Computed values

Ca2Mn2Ni3O12 (C2/m) was studied in r2SCAN+U, where its volume equals 11.4 Å^3/atom.